r2SCAN meta-GGA predicts that iron tetraphosphide (FeP4) (space group C2221, No. 20) (remark: signs depend on the cell's orientation) has a d14 coefficient of -1.7 pC/N, a d25 coefficient of -2.9 pC/N and a d36 coefficient of 0.9 pC/N.

r2SCAN meta-GGA predicts that copper(II) arsenate (Cu3(AsO4)2) (space group P-1, No. 2) (remark: without LO-TO splitting) has a highest-frequency Γ mode without LO–TO splitting of 867 cm⁻¹.